DFT results

Task: estimate the r2SCAN result for Sn-119 Mossbauer data on SmPtSn (space group Pnma).
Answer: tin isomer shift referenced to SnO2 or CaSnO3 1.64 mm/s, Sn Mössbauer ΔEQ -0.77 mm/s, Vzz(Sn) 9.23 ×10²¹ V/m² and Sn quadrupolar asymmetry parameter ηQ 0.09

Task: estimate the r2SCAN+rVV10 result for Sr3Sc2HfAs6 (space group C2/m).
Answer: Vzz(Sc) -0.12 ×10²¹ V/m², Sc quadrupolar asymmetry parameter ηQ 0.03, absolute value of the nuclear quadrupole coupling constant of scandium 0.650 MHz and frequency of the uppermost Sc NQR line 0.139 MHz

Q: What does r2SCAN give for Na6WP4 (space group P63mc)?
A: The ΔE(VB1–VB2) is 0.00 eV.

Task: estimate the r2SCAN with spin–orbit coupling result for ordered Mg0.2Hg0.4Cd0.4Se (space group I-4m2).
Answer: r2SCAN gap with SOC 0.45 eV

Task: estimate the r2SCAN result for Sc6GeTe3S2 (space group C2/m).
Answer: absolute value of the nuclear quadrupole coupling constant of sulfur 1.12 MHz and frequency of the uppermost S NQR line 0.564 MHz

Task: estimate the r2SCAN result for Co14NiPt (space group Amm2).
Answer: net magnetization 1.63 Bohr magnetons per atom

Q: What does r2SCAN give for Y12Co5Sn (space group Immm)?
A: The calculated band gap is 0.00 eV.

Task: estimate the r2SCAN result for YMg10Ag2 (space group Fmmm).
Answer: Vzz(Y) 0.64 ×10²¹ V/m², Y quadrupolar asymmetry parameter ηQ 0.10, Vzz(Ag) 4.08 ×10²¹ V/m² and Ag quadrupolar asymmetry parameter ηQ 0.83

Task: estimate the r2SCAN result for Hf5Fe4Co (space group P4/mmm).
Answer: largest on-site spin moment (sphere-integrated) 1.34 μ_B

Task: estimate the r2SCAN result for ErCoGa5 (space group P4/mmm).
Answer: imaginary part of the dielectric constant due to interband transitions at 3 eV 23 and imaginary part of the dielectric constant due to interband transitions at 5 eV 8.0

Task: estimate the r2SCAN result for VNi4Al5 (space group P4/mmm).
Answer: net magnetization 0.00 Bohr magnetons per atom

Task: estimate the r2SCAN result for YAg6O8Cl (space group Fm-3m).
Answer: Ag 4d PDOS at EF (states/eV/Ag atom) 0.66, Y 4d PDOS at EF (states/eV/Y atom) 0.13, Cl 3p PDOS at EF (states/eV/Cl atom) 0.15 and O 2p PDOS at EF (states/eV/O atom) 0.58